Within LDA, a copper gallium telluride(112̄0) slab (space group #156) (8.5 Å slab) is found to have a conduction band minimum below the vacuum level of 4.38 eV.
A 2D slab of TaMoSe₄ (space group #6) (3 monolayers) was studied in r²SCAN+D3(BJ)-ATM+SOC, where its near-Fermi-level density of states (DOS, window half-width ≈ 0.2 eV) equals 0.486 states/eV per atom.
MnPdTe₂ (space group #160) was studied in r2SCAN, where its near-Fermi-level density of states (DOS, window half-width ≈ 0.4 eV) equals 0.484 states/eV per atom, its near-EF spin polarization equals 25.87 % and its maximum spin magnetic moment on a single atom equals 4.105 μB.
Within SevenNet-0 (machine-learned potential), Sr4In3AuN4 (space group I4mm) is found to have an atomic volume of 20.5 Å³/atom.
Within PBEsol, Cs₂CuAuI₆ (space group #139) (remark: without LO-TO splitting) is found to have a highest Γ-point phonon frequency of 258 cm-1.
Ag₄Hg₂Ge₂PS₇ (space group #5) (mid pair) was studied in HSE06 (remark: doubtful), where its computed largest gap near EF equals 0.568 eV.
A neutral yttrium vacancy (6-fold site) in Y₄GaN₃ (space group #194) (supercell size: 48 atoms, reference: pure elements) was studied in PBEsol, where its ΔEf equals 5.15 eV.
A neutral titanium vacancy (6-fold site) in Ti₃C₂As (space group #194) (supercell size: 48 atoms, reference: pure elements) was studied in PBEsol, where its ΔEf equals 7.58 eV.